Simulation summary

* LaScC (Pmmn), (010) surface, 4.6 Å film: vdW-DF3-opt1 work function 2.67 eV
* intermetallic Mg3TiRh4 (R-3m, No. 166), (11-20) facet, thickness t = 8.7 Å: HSE06 hybrid DFT work function 4.20 eV
* intermetallic Mo6Ni7 (R-3m, No. 166), (10-11) facet, thickness t = 4.0 Å: DFT-LDA work function 4.23 eV
* intermetallic Y2IrNi (P21/m, No. 11), (010) facet, thickness t = 6.1 Å: r2SCAN meta-GGA work function 3.49 eV
* intermetallic IrCo4Ag3 (P3m1, No. 156), (11-20) facet, thickness t = 5.3 Å: BLYP work function 4.01 eV
* intermetallic Be6NiZn (R-3m, No. 166), (11-20) facet, thickness t = 9.2 Å: GGA-PBEsol work function 5.07 eV
* intermetallic MgMnAu2 (Fm-3m, No. 225), (110) facet, thickness t = 9.0 Å: HSE06 hybrid DFT work function 4.16 eV
* intermetallic Pt2Ni3 (I4/mmm, No. 139), (110) facet, thickness t = 7.6 Å: r2SCAN+rVV10 work function 5.25 eV
* La6AgIn5, (010) film, about 8 Å thick ({110} on the underlying cubic axes), with Al for the outermost In: GGA-PBEsol work function 3.37 eV
* gadolinium cobalt silicide (GdCoSi3) (I4mm, No. 107), (100) facet, thickness t = 4.0 Å: GGA-PBEsol work function 4.35 eV
* CaLa, (110) film, about 10 Å thick ({100} on the underlying cubic axes): optB88-vdW work function 1.89 eV
* intermetallic Pd8Au3 (C2/m, No. 12), (100) facet, thickness t = 8.5 Å: DFT-LDA work function 5.32 eV